Computed values

D019 Fe3Ge, (0001) slab, t_film = 6.2 Å
functional: DFT-PBEsol
net magnetization: 1.67 μB/atom